Compound; Space group; Case; Method; Net magnetic moment [μB per atom]
GdLaRu4Si4; Cmmm, #65; +1% biaxial strain in the (010) plane; DFT-r2SCAN; 0.7
perovskite potassium nickel trifluoride; -; -1.2% uniaxial strain along [110]; mBJ; 0.0
Co3Pd5Ni2; P3m1, #156; at 7.5 GPa; DFT-PBE; 0.8
Ni6WO12; R-3, #148; -; DFT-r2SCAN; 0.3